First-principles data

According to transition-state theory on r2SCAN+rVV10, the reaction N-H* + HfCpCl3 → N-Hf(C5H5)Cl2* + HCl (HfCpCl3 = trichloro(cyclopentadienyl)hafnium) on amorphous Si3N4 with 4.3 NH2 and 4.3 NH per nm² (1.16 nm² cell, gas at 10 Pa) (remark: not checked against measurements; its edge-sharing tetrahedra may be unusually reactive; one patch of a glass that a learned potential made; the adsorbed by-product has given its proton to another atom; the slab has a lower form) has an Arrhenius activation energy of the gaseous product's desorption step, 250 °C of 0.53 eV, a log10(ν_des / s⁻¹) of the gaseous product at 250 °C of 16.6 and a log10 of the desorption rate constant of the gaseous product in s⁻¹ at 250 °C of 11.5.
At the transition-state theory on rev-vdW-DF2//r2SCAN+rVV10 level, the reaction Cl* + BuSH → SBu* + HCl (BuSH = butanethiol) on (1̄11) facet of monoclinic HfO₂ bearing 2.3 terminal and 6.9 bridging chlorine atoms per square nanometer (1.31 nm² cell, gas at 10 Pa) (remark: not checked against measurements; includes the strain of a crowded layer) shows an Arrhenius activation energy of the gaseous product's desorption step, 250 °C of 0.27 eV and a log10 of the desorption rate constant of the gaseous product in s⁻¹ at 250 °C of 12.2.
According to transition-state theory on rev-vdW-DF2//r2SCAN+rVV10, the reaction O-H* + MoO2Cl2 → O-MoO2Cl* + HCl at a full inhibitor layer of trichloro(propyl)silane (bound by Si(nPr)Cl3 + H* → SiC3H7Cl2* + HCl; 2.7 per nm²), less one molecule per cell, on amorphous Al₂O₃ with 7.2 OH/nm² (1.11 nm² cell, gas at 10 Pa) (remark: not checked against measurements; one patch of a glass that a learned potential made; the slab has a lower form; with estimated vibrations) has an Arrhenius activation energy of the gaseous product's desorption step, 400 °C of 0.48 eV and a log10 of the desorption rate constant of the gaseous product in s⁻¹ at 400 °C of 12.6.
At the transition-state theory on rev-vdW-DF2//r2SCAN+rVV10 level, the reaction O-H* + InCp → O-In* + CpH (InCp = (cyclopentadienyl)indium) on amorphous SiO₂ with 4.1 OH/nm² (1.45 nm² cell, gas at 10 Pa) (remark: not checked against measurements; one patch of a glass that a learned potential made; the slab has a lower form) shows an Arrhenius activation energy of the gaseous product's desorption step, 250 °C of 0.43 eV and a log10 of the desorption rate constant of the gaseous product in s⁻¹ at 250 °C of 11.7.
At the transition-state theory on HSE06-D3(BJ)//r2SCAN+rVV10 level, the reaction Cl* + aniline → NHPh* + HCl on Si(100)-(2×1), with one Cl on each dimer atom (1.18 nm² cell, gas at 10 Pa) (remark: not checked against measurements) shows an Arrhenius activation energy of the gaseous product's desorption step, 250 °C of 0.15 eV and a log10 of the desorption rate constant of the gaseous product in s⁻¹ at 250 °C of 12.0.
At the transition-state theory on HSE06-D3(BJ)//r2SCAN+rVV10 level, the reaction O-H* + Mo(NMe2)4 → O-Mo(NMe2)3* + HNMe2 (Mo(NMe2)4 = tetrakis(dimethylamido)molybdenum) on amorphous TiO₂ with 4.1 OH/nm² (1.46 nm² cell, gas at 10 Pa) (remark: not checked against measurements; one patch of a glass that a learned potential made) shows an Arrhenius activation energy of the gaseous product's desorption step, 250 °C of 0.77 eV and a log10 of the desorption rate constant of the gaseous product in s⁻¹ at 250 °C of 11.0.
At the transition-state theory on optB88-vdW//r2SCAN+rVV10 level, the reaction Ru(C6H6)(chd) → Ru(chd)* + C6H6* (and then C6H6 leaves to the gas; Ru(C6H6)(chd) = (benzene)(1,3-cyclohexadiene)ruthenium) on clean TiN(100) surface (1.16 nm² cell, gas at 10 Pa) (remark: not checked against measurements) shows an Arrhenius activation energy of the gaseous product's desorption step, 250 °C of 0.78 eV and a log10 of the desorption rate constant of the gaseous product in s⁻¹ at 250 °C of 8.1.
At the transition-state theory on optB88-vdW//r2SCAN+rVV10 level, the reaction C6H11O* + H2 → C6H12O + H* at a full inhibitor layer of 3-hexyne (bound by hexyne + H* → C6H11*; 3.0 per nm²) on hydroxylated monoclinic ZrO₂ (1̄11) surface with a bridging OH density of 4.5 nm⁻² (1.33 nm² cell, gas at 10 Pa) (remark: r2SCAN+rVV10 missed its lab check on layers' densities and losses) shows an Arrhenius activation energy of the gaseous product's desorption step, 250 °C of 1.02 eV and a log10 of the desorption rate constant of the gaseous product in s⁻¹ at 250 °C of 9.5.
At the transition-state theory on r2SCAN+rVV10 level, the reaction O-H* + BCl3 → O-BCl2* + HCl on amorphous Si₂N₂O slab bearing NH₂ (1.7 nm⁻²), OH (3.4 nm⁻²) and NH (3.4 nm⁻²) (1.18 nm² cell, gas at 10 Pa) (remark: not checked against measurements; its edge-sharing tetrahedra may be unusually reactive; one patch of a glass that a learned potential made; the adsorbed by-product has given its proton to another atom; the slab has a lower form) shows an Arrhenius activation energy of the gaseous product's desorption step, 250 °C of 0.61 eV, a log10(ν_des / s⁻¹) of the gaseous product at 250 °C of 16.0 and a log10 of the desorption rate constant of the gaseous product in s⁻¹ at 250 °C of 10.1.